Calculated properties

formula, symmetry, functional, remark, result, experiment
Li₂BiNbO₆, "R3, No. 146", PET-OMAD-S (machine-learned potential), without LO-TO splitting, highest phonon wavenumber at q = 0 (without LO–TO splitting) 750 cm-1, -
CoFe, "R3̄m, No. 166", r2SCAN, -, D(E) averaged from about 0.2 eV below to about 0.2 eV above EF 0.782 states/eV per atom; ⟨vF⟩ 3.510 10⁵ m/s; spin polarization ratio near the Fermi energy -68.30 %; largest local spin magnetic moment μ_spin 2.787 μB, CoFe (Pm-3m): ordered moment 2.9 μB (for Fe)